Simulation summary

orthorhombic Au2Ag intermetallic [Fddd, #70], Cd-for-Ag substitution, 1 in every 8 substituted
functional: BLYP
remark: doubtful: it includes the strain energy of another functional's geometry
energy of substitution: -0.3 eV

rhombohedral rubidium tungsten chloride RbWCl6 [R-3m, #166]
functional: PBEsol
density of states within about 0.2 eV of the Fermi energy: 1.259 states/eV per atom
G_VRH: 4.66 GPa
Young's modulus (Voigt–Reuss–Hill average): 12.22 GPa
C11: 14.05 GPa
C12: 8.03 GPa
C13: 6.89 GPa

fct CoPt, Ga-for-Pt substitution, 1 in every 16 substituted
functional: PBEsol
density of states within about 0.4 eV of the Fermi energy: 1.186 states/eV per atom
spin polarization near the Fermi level: -55.81 %
net μ_spin per cell: 34.06 μB
maximum spin magnetic moment on a single atom: 1.834 μB

tetragonal barium palladium tin antimonide Ba2Pd4SnSb3 [P-4m2, #115], neutral Sb vacancy defect (5-fold site), 30-atom supercell, elemental reference states
functional: SevenNet-0 (machine-learned potential)
formation energy E_f: 2.0 eV

cubic MnCo4In intermetallic [F-43m, #216]
functional: rMS-RPBEl
density of states within about 0.4 eV of the Fermi energy: 0.918 states/eV per atom
spin polarization near the Fermi level: -55.74 %
maximum spin magnetic moment on a single atom: 3.725 μB

monoclinic CuRu2PtZn intermetallic [C2/c, #15]
functional: PET-OMAD-S (machine-learned potential)
mean atomic volume: 13 Å³ per atom

Mg2Cd3STe4 [Imm2], (100) surface, 9.0 Å film
functional: r2SCAN
VBM depth below vacuum: 5.9 eV

trigonal cesium potassium cadmium antimonide CsKCd2Sb2 [P-3m1, #164], neutral Sb-on-Cd antisite defect, 24-atom supercell
functional: HSE06
calculated occupied-unoccupied gap: 0.000 eV

orthorhombic copper(I) dicyanamide [Cmcm, #63]
functional: DSH
calculated maximum gap around the Fermi energy: 4.710 eV
calculated occupied-unoccupied gap: 4.710 eV

orthorhombic PtSi [Pnma], Cu substituting for Pt, 1 in 16
functional: PET-OMat-S (machine-learned potential)
energy of substitution: 1.5 eV

triclinic ruthenium phosphide RuP3 [P-1, #2], (001) face, 10.9 Å slab
functional: HSEsol
remark: doubtful
workfunction: 5.2 eV

tetragonal Y2Sc2Ge2N [I4/mmm, #139], (100) face, 4.3 Å slab
functional: PET-OMAD-S (machine-learned potential)
specific surface energy: 1.3 J/m²

orthorhombic Ba2AuCu intermetallic [Pmc21, #26], Zn-for-Au substitution, 1 in every 8 substituted
functional: PBEsol
density of states within about 0.4 eV of the Fermi energy: 0.675 states/eV per atom

hexagonal Ti4SnN2O [P-6m2, #187], (11-20) face, 7.6 Å slab
functional: r2SCAN
mean nearest-neighbour distance: 2.137 angstrom
slab thickness between the outermost nuclei: 6.809 angstrom
shortest nearest-neighbor distance: 1.954 angstrom

FeRh3Al2 [P4/mmm], (101) surface, 5.6 Å film
functional: HSE06
density of states within about 0.2 eV of the Fermi energy: 0.254 states/eV per atom
spin polarization near the Fermi level: -14.85 %
maximum spin magnetic moment on a single atom: 3.683 μB

orthorhombic Cd2HgMg2S4Se [Imm2, #44]
functional: r²SCAN+D3(BJ)
density of states within about 0.4 eV of the Fermi energy: 0.123 states/eV per atom

rhombohedral TiW intermetallic [R3, #146]
functional: vdW-DF2
density of states within about 0.4 eV of the Fermi energy: 1.120 states/eV per atom

orthorhombic mercury zinc oxide HgZn2O3 [Fdd2, #43]
functional: r2SCAN
formation enthalpy: -1.1 eV/atom

monoclinic Sr4SbBr5 [C2/m, #12], (100) face, 9.2 Å slab
functional: r2SCAN
electron affinity χ: 1.8 eV

orthorhombic rubidium antimonide RbSb [P212121, #19], (001) face, 12.7 Å slab
functional: HSE06
calculated electronic band gap: 1.3 eV
experiment: bulk RbSb (P212121): band gap = 0.88 eV

trigonal Zr2VCN2 [P3m1, #156], Fe-for-vanadium substitution, 1 in every 4 substituted
functional: PBEsol
density of states within about 0.4 eV of the Fermi energy: 0.323 states/eV per atom
spin polarization near the Fermi level: -4.65 %
net μ_spin per cell: 3.173 μB
maximum spin magnetic moment on a single atom: 1.899 μB

BiGaO3 [Pcca], (001) surface, 9.9 Å film
functional: vdW-DF
electron affinity χ: 2.6 eV

tetragonal BaRu2BP [I4mm, #107]
functional: PBEsol
mean atomic volume: 18 Å³ per atom

tetragonal FeCoNi3 intermetallic [I4mm, #107], (110) face, 5.2 Å slab
functional: r²SCAN+rVV10
density of states within about 0.2 eV of the Fermi energy: 0.864 states/eV per atom
spin polarization near the Fermi level: -65.32 %
maximum spin magnetic moment on a single atom: 3.234 μB